DFT results

crystal, symmetry, theory, density ρ [g cm⁻³], mean distance to the closest neighbouring atom [Å], lattice parameter a [Å], unit cell dimension c [Å], average distance from Co to its 8 nearest neighbors [Å]
MoCo2Al3, P4/mmm, DFT (r2SCAN), 6.521, 2.485, 2.801, 9.566, 2.436